Calculated properties

Task: estimate the HISS result for Sr2FeNbO6(010) (space group P2_1/c) (d_slab = 8.3 Å) (remark: not the ground state).
Answer: electron affinity χ 3.52 eV

Task: estimate the DFT (LDA) result for Ti2Ni2Sn (space group P4_2/mnm).
Answer: mean density of states in a window of roughly ±0.4 eV centred on EF 0.640 states/eV per atom

Task: estimate the DFT (r2SCAN) result for BeZn3Se2S2 (space group Cmm2).
Answer: conduction-band effective mass 0.22 m_e

Task: estimate the DFT (r2SCAN) result for ordered Y2AgIn0.5Ga0.5(11-20) (space group R-3m) (d_slab = 7.7 Å).
Answer: mean nearest-neighbour distance 3.047 Å, extent of the slab's atomic coordinates along the surface normal 5.623 Å and separation of the closest pair of atoms 2.931 Å

Q: What does DFT (r2SCAN) give for ZnAg (space group Fd-3m)?
A: The incompressibility is 102 GPa.

Q: What does r2SCAN+D3(BJ)+SOC give for a neutral nitrogen interstitial (N(i)) in Pd9Au2Zn (space group P4/mmm) (relative to the pure elements, supercell of 24 atoms) (remark: doubtful: it includes the strain energy of another functional's geometry)?
A: The energy of formation is 1.23 eV.

Q: What does SG4 give for Pb2SnSTe2(11-20) (space group P-3m1) (d_slab = 4.4 Å) (remark: doubtful: it includes the strain energy of another functional's geometry)?
A: The γ_surf is 0.23 J/m^2.

Q: What does r2SCAN+rVV10 give for a molybdenum atom occupying a sulfur lattice site (MoS) in beta-GaS (1/16 substitution)?
A: The net spin magnetization integrated over the cell is 4 μB and the maximum local spin moment is 3.025 μB.

Q: What does r2SCAN+D3(BJ) give for the (001) surface of TiVGe (space group P4/nmm) (21.0 Å film)?
A: The WF is 3.30 eV.

Q: What does DFT (r2SCAN) give for ordered Hf0.5Zr0.5Pd2In(11-20) (space group P-6m2) (d_slab = 4.5 Å)?
A: The γ_surf is 1.41 J/m^2.

Task: estimate the DFT (r2SCAN) result for the (11-20) surface of TiRhZn (space group P-3m1) (6.5 Å film).
Answer: mean nearest-neighbour distance 2.523 Å, extent of the slab's atomic coordinates along the surface normal 4.592 Å and separation of the closest pair of atoms 2.398 Å

Q: What does DFT (PBEsol) give for the (101) surface of YB2C2 (space group I4/mcm) (10.6 Å film)?
A: The WF is 3.30 eV.